First-principles data

## LaMoO3 (Cmcm)
r2SCAN+U results
G-modulus: 73 GPa
Young's modulus: 191 GPa

## FeAl2V3O12 (C2/m)
r2SCAN+U results
formation energy: -2.52 eV/atom

## CuInSn2S4 (P21/c), no spin
r2SCAN+rVV10 results
formation energy: -0.54 eV/atom

## cubic Y2O3 (Ia-3), temperature: 300
Boltzmann equation in r2SCAN results
r2SCAN direction-averaged lattice thermal conductivity κL at room temperature: 13.3 W/(m K)
worst-direction phonon thermal conductivity kph at room temperature (Boltzmann transport, r2SCAN): 13.30 W/(m K)
κL,max/κL,min at room temperature (r2SCAN, BTE): 1.00
⟨Γ/ω⟩ (phonon BTE, r2SCAN, 300 K): 1.26 %
proportion of κL due to wave-like phonon tunnelling at room temperature (Boltzmann equation, r2SCAN): 6.66 %
experimental value: thermal conductivity 14 W/(m K) (cubic, polycrystal, 300 K)

## rhombohedral V3Ti2CsO12 (R-3c)
r2SCAN+U results
bulk modulus B: 90 GPa

## monoclinic Sc4Ca2SiSe5 (P2/m)
r2SCAN meta-GGA results
net magnetization: 0.00 μ_B/atom

## La3CoO (Pnma)
r2SCAN meta-GGA results
ΔE vs. competing phases: 38 meV per atom
DOS at the Fermi level: 0.49 per eV per atom

## cubic ZrSc3N4 (Pm-3m)
DFT (PBEsol) results
electrical resistivity at 300 K: 11.2 μΩ-cm

## CdSn2I6 (C2/m)
r2SCAN+rVV10 results
bulk modulus B: 20 GPa

## orthorhombic beryllium dichloride (Cmce)
HSE06+D3 results
formation energy: -1.34 eV/atom
experimental value: BeCl2 (phase not stated): formation enthalpy -493.85 kJ/mol (298 K, direct combination reaction calorimetry)

## Sc4Hf2Tc3Al3 (P-3m1), (01-14) surface
r2SCAN meta-GGA results
work function φ: 4.03 eV

## hexagonal ZrHf (P-6m2)
r2SCAN meta-GGA results
width of the spectral range with hyperbolic behavior: 0.00 eV
C*ab: 5
CIELAB lightness: 83
a* value: -3
b*: 3
smallest principal plasma frequency ħω_p: 3.80 eV

## cubic Ga4Sb3As (2 1 0) surface (P-43m)
r2SCAN+rVV10 results
specific surface energy: 0.87 J/m2

## monoclinic Ta2YO5N (Pc)
HSEsol results
net magnetization: 0.00 μ_B/atom

## rhombohedral VAlAs2O6 (R3)
r2SCAN+rVV10 results
formation energy: -2.16 eV/atom

## orthorhombic SnPdSe (Pca21)
vdW-DF3-opt2 results
formation energy: -0.50 eV/atom

## skutterudite NiSb3, spin-orbit: if heavy
Eliashberg theory (on r2SCAN's linear response, with PBEsol's spin-orbit correction) results
superconducting critical temperature Tc from the isotropic Eliashberg equations: 0.4 K
anisotropic Migdal–Eliashberg critical temperature Tc (r²SCAN, SOC-corrected where applicable): 0.5 K
total EPC strength: 0.44
Allen-Dynes logarithmic average frequency ωln (r2SCAN, any SOC correction included): 12.2 meV
Sommerfeld coefficient γ (r2SCAN, SOC-corrected where applicable): 8.13 mJ/(mol K²)
r2SCAN London penetration depth λL in the clean limit, including any SOC correction: 65 nm

## trigonal Mo11Zn5Na6N22 (P3m1)
r2SCAN+rVV10 results
formation energy: -0.54 eV/atom

## rhombohedral PbPoSe3 (R3m)
HSE06 hybrid DFT results
calculated direct band gap: 0.26 eV

## monoclinic Mn3CrDy3CaB16 (Pm)
r2SCAN meta-GGA results
remark: 4f moments left out
largest site-resolved magnetic moment: 2.23 Bohr magnetons
E(lowest non-FM order) − E(FM): -64 meV per magnetic atom

## MgTc2B2 (P4/mbm)
r2SCAN meta-GGA results
net magnetization: 0.00 μ_B/atom

## orthorhombic Al3Cr4B4 (Immm)
r2SCAN meta-GGA results
net magnetization: 0.00 μ_B/atom

## orthorhombic barium cuprate (Cmcm)
r2SCAN+U results
bulk modulus B: 80 GPa
experimental value: BaCuO2 (Im-3m): bulk modulus 114 GPa

## La2O2Se (I4/mmm)
r2SCAN meta-GGA results
calculated bandgap: 2.95 eV